First-principles data

a Si dangling bond (backed by two Si and one O) near the interface of ZrO2/SiO2 on Si(001), 0.5 Å into the Si from interface 4, the lower (001) face of Si against SiO2
functional: HSE06
remark: one site in one model
integrated spin density in charge state -1: 0.00 μB
minimum bond length at the Si atom (Si–O bond), charge state -1: 1.697 Å
q_IAO(Si), charge state -1: 0.20 e

TiN(111), with a full layer of O in the places of the next N, and H on one O in three, reaction [C5H13O2Si]* + Ru(tmm)(CO)3 → [C5H13O2Si]Ru(tmm)(CO)2* + CO (Ru(tmm)(CO)3 = tricarbonyl(trimethylenemethane)ruthenium) at a full inhibitor layer of trimethoxy(propyl)silane (bound by Si(nPr)(OMe)3 + H* → SiC5H13O2* + CH4O; 1.8 per nm²), less one molecule per cell,, 1.62 nm² cell, gas at 10 Pa
functional: transition-state theory on rev-vdW-DF2//r2SCAN+rVV10
remark: not checked against measurements; with estimated vibrations
log10 of the net turnover frequency in s⁻¹ at 150 °C, neglecting competing reactions: -15.3
log10 of the net turnover frequency in s⁻¹ at 250 °C, neglecting competing reactions: -12.4
log10 of the net turnover frequency in s⁻¹ at 350 °C, neglecting competing reactions: -10.5

attack of OH⁻ in water that cleaves the Si–N bond at the SiF-NH corner of a Si4(NH)6 cage (a model of silicon nitride with the other corners H-capped), associative pathway, 3 additional explicit waters, etchant concentration 1 mol/L
functional: PBE0-D3(BJ)/SMD//B3LYP-D4
remark: this method missed its lab check; the change with temperature is unreliable; ωB97M-V's Si-N barriers are far below those from measured etch rates
log₁₀(k_TST/s⁻¹) per bond (80 °C, [etchant] = 1 M): 3.1

interstitial H in the Si2N2O/Si(001) interface region, site in a-Si2N2O at 4.3 Å from interface no. 2, bound to 1 N in the +1 state and to 2 Si in the -1 state
functional: HSE06
remark: one site in one model; shallow levels aren't counted
most stable charge state over the full Si bandgap: 1 e

a-In-Ga-O (cation ratio In:Ga = 1:1), Ga atom (bonded to 4 O at 1.82 to 1.92 Å), quenched sample no. 3, free of defects
functional: HSE06 on r2SCAN geometries
remark: such values missed their lab check; a learned potential made the glass
⁷¹Ga QCC (C_Q): 24.7 MHz

adsorbed PH3 on β-Si3N4(0001) terminated with 6.0 F plus 6.0 NH per nm², molecular adsorbate, areal density 0.67 nm⁻²
functional: RPBE-D3//r2SCAN+rVV10
remark: not checked against measurements
adsorption energy (negative if bound): -0.27 eV

gas-phase reaction AlMe2(tBu) → AlHMe2 + Me2C=CH2
functional: ωB97M(2)//PBE0-D3(BJ)
remark: not checked against measurements
enthalpy of reaction at 298 K: 87.4 kJ/mol

(Al + F)-doped rutile TiO2 (8-f.u. cell, 1 Ti replaced with Al, 1 O replaced with F), pseudomorphic (110) film on SnO2, lowest-energy arrangement identified, space group P1, parent rutile axes, a ≤ b
functional: LDA
remark: not checked against measurements
unit-cell edge length a: 4.530 Å
b-axis lattice constant: 4.553 Å
c-axis lattice constant: 3.192 Å
V per formula unit: 32.83 Å^3
maximum lattice angle deviation from 90°: 3.9 °

am-HfO2 with 6.7 F per nm² of surface, ligand transfer F* + TiCl4 → Cl* + TiFCl3, which hands Cl to a top Hf atom (originally bonded to 5 F and 1 O), surface unit cell of 1.19 nm²
functional: transition-state theory on ωB97M-V//r2SCAN+rVV10
remark: r2SCAN+rVV10 missed its lab check on barriers; a higher saddle may lie on the way; a lower path may exist; a more strongly bound state lies off this path; much of the barrier may be the way back from a partly reacted state; one patch of a glass that a learned potential made; the barrier may be largely the molecule's release from another site; the products lie above the transition state; the surface is metastable, as it has a lower form
log10(k/s⁻¹) from the adsorbed state at 150 °C: 3.3
log10(k/s⁻¹) from the adsorbed state at 250 °C: 5.2
log10(k/s⁻¹) from the adsorbed state at 350 °C: 6.5

the reaction CH3CH(C)NCHCNCCH2* + O* → CH3CH(C)NCHCNCCH* + OH* on Ni(111)
functional: optB88-vdW//rev-vdW-DF2
remark: not checked against measurements
reaction energy relative to isolated adsorbed species, without coadsorbate interactions: 0.07 eV

an interstitial N2 molecule in amorphous InGaZnO4 of low density (5.53 g/cm³), at a site beside a void where it rests at charge 0 as an N2 molecule, with N bonded to no metal, and N bonded to no metal, Fermi level at the conduction band minimum, against N2 gas
functional: DD-PBE0
remark: a learned potential made the glass; not checked against measurements; without dispersion; one site in one model
formation energy at charge 0: 0.60 eV

Σ3(22-1)/(001)[1-10] asymmetric tilt GB in bcc W
functional: r2SCAN
remark: this method missed its lab check
specific grain boundary energy: 1.792 J/m^2
ΔV/A: 0.19 Å

clean (111) surface of Pt, reaction SiMe3* → SiMe2* + Me* (further dissociation; following SiMe3(NMe2) → SiMe3* + NMe2*; the grafted Si is bonded to one Pt of the surface), surface cell area 1.07 nm²
functional: RPBE//r2SCAN+rVV10
remark: not checked against measurements; its electronic state is in doubt
activation barrier relative to the start of the reaction pathway: 0.72 eV
backward reaction barrier: 0.29 eV

loss of one H atom from adsorbed CH2CH to the surface, forming C2H2* and H*, on Al-terminated Al3Ta(110)
functional: harmonic transition-state theory on optB88-vdW//rev-vdW-DF2
remark: the same calculation in rev-vdW-DF2 missed its lab check on barriers
log10 of the rate constant of the forward reaction in s⁻¹ at 200 °C: 2.7
log10 of the rate constant of the forward reaction in s⁻¹ at 300 °C: 4.4
log10 of the rate constant of the forward reaction in s⁻¹ at 400 °C: 5.6
log₁₀(k_−1/s⁻¹), reverse step, per site with θ = 1 for each reacting adsorbate, T = 300 °C: 9.0

N_O in amorphous In-Ga-Zn-O (In:Ga:Zn = 5:1:3), EF = E_CBM, chemical potentials from ½N2 and ½O2, O site with Zn–O bonds of 1.99 and 2.12 Å and In–O bonds of 2.08 and 2.19 Å before substitution
functional: HISS
remark: a learned potential made the glass; not checked against measurements, and a related check on crystals missed; one site in one model; may include the glass's own relaxation
formation energy at charge +1: 5.68 eV
formation energy at charge -1: 3.77 eV

the hcp Os(0001) / fcc Cu(111) junction, listed from the bottom up, matched at 13:16 surface cells, strained by up to 1.2%, each crystal's close-packed rows turned from the last one's by 14°
functional: PBEsol with spin–orbit coupling + Landauer transport
remark: the same calculation in r2SCAN missed its lab check; an idealized interface
Sharvin-corrected specific resistance: 1.36 fΩ m²
mean electron reflectivity seen from the lower Os: 66.1 %
average reflection probability R for electrons incident from the upper Cu side: 58.8 %
area-normalized Landauer conductance: 0.4593 ×10¹⁵ S/m²